Zn$_{2}$SnO$_{4}$ (P$_{4122}$):W_Zn 12.5%, 3.1×10²¹ cm⁻³, neutral dopant in a periodic supercell, site coordinated by 6 O, undoped r2SCAN lattice parameters, site symmetry 2, without SOC | LAK on r2SCAN geometries (remark: not checked against measurements; the valence band edge is ill-defined) | average energy of the spin-majority W d-derived level within the conduction band, referenced to the valence-band maximum: 2.47 eV | E$_{min}$(W d, majority spin, CB) − E$_{VBM}$: 2.05 eV | top of the W d level in the majority-spin channel of the conduction band above the valence band maximum: 2.78 eV | majority-channel occupation of the conduction-band W d level: 100 % | W character of the majority spin W d-derived conduction-band level: 78 %